Task: estimate the PBEsol result for vanadium replacing Mo (next to 6 Mo and 2 Nb) in NbW$_{3}$Mo$_{8}$ in Cmmm, no. 65 (4.17% V) (remark: doubtful).
Answer: near-Fermi-level density of states (DOS, window half-width ≈ 0.4 eV) 0.519 states/eV per atom